In₂SbSe(110) surface (space group #123), 8.9 Å thick layer by HSE (remark: doubtful) → vacuum work function 4.25 eV
tungsten tin sulfide (WSnS₄) (space group #8), two-dimensional crystal, N = 3 layers by LDA (remark: doubtful) → vacuum work function 6.10 eV
Nb3VTe8, sheet by GGA-PBEsol (remark: not the ground state) → vacuum work function 4.62 eV
intermetallic Sr₃In₄Al₂(010) surface (space group #12), 7.3 Å thick layer by r²SCAN → vacuum work function 3.58 eV
intermetallic ZrCu₂Ga(110) surface (space group #225), 8.7 Å thick layer by HISS → vacuum work function 4.54 eV
intermetallic HfTi₂Al₄(101) surface (space group #139), 4.1 Å thick layer by r²SCAN → vacuum work function 4.37 eV
yttrium palladium germanide (YPd₂Ge₂) (space group #139), (100)-oriented surface, 6.3 Å thick layer by optB88-vdW → vacuum work function 4.15 eV
SrZn3 (space group R-3m), (11-20) surface, 6.5 Å film by r²SCAN → vacuum work function 3.55 eV
intermetallic WRh₄Pt₄(001) surface (space group #139), 7.8 Å thick layer by GGA-PBEsol → vacuum work function 5.29 eV
scandium indium selenide (Sc₃In₂Se₆) (space group #12), (010)-oriented surface, 17.3 Å thick layer by r²SCAN → vacuum work function 5.10 eV
intermetallic TaNbNi(100) surface (space group #70), 5.0 Å thick layer by r2SCAN+SOC → vacuum work function 4.28 eV
intermetallic FeGa₂Al₆, (10-10)-oriented slab, ≈12-Å-thick layer, indices in the ordered crystal's lattice basis by r²SCAN (remark: doubtful) → vacuum work function 4.29 eV